Calculations on the band of the antisymmetric Ga-C stretch of CH3 bonded to Ga (2 modes per cell) at the reacting site after the step Hf-O-H* + GaMe3 → Hf-O-GaMe2* + CH4 (earlier: HfCl4 binds at O-H and loses Cl as HCl, then H2O replaces the grafted group's Cl with OH, releasing HCl (three times)) on Q³ α-cristobalite SiO2(101) surface (4.9 SiOH nm⁻²) (1.6 nm² cell) with r2SCAN+rVV10 (remark: such values missed their lab check in r2SCAN+rVV10; the product may have lower forms; less sure, as it couples to atoms that were held) yield an intensity-weighted band centre (harmonic) of 608 cm^-1 and a harmonic band position after H → D exchange of 575 cm^-1.